We ran r2SCAN on an In atom (bonded to 6 O; 3.38 Å from the defect) at interstitial H (charge -1; as H on metal; nearest metals Zn at 1.8 Å, In at 1.9 Å, Zn at 2.5 Å, In at 3.4 Å and Zn at 3.5 Å) in a-InGaZnO4 cooled at a rate of 3 × 10¹² K/s (remark: not checked against measurements; a learned potential made the glass; usually not the lowest form at this charge; includes a lasting rearrangement of the glass; without the cell's charged background, about 0.2 eV higher per unit of positive charge; with the core hole its sign may differ) and found that its In 1s binding energy shift in the initial-state approximation, relative to the In mean in the pristine film is 0.08 eV and its initial-state indium 1s core-electron binding energy minus that of the same atom without the defect is -0.08 eV.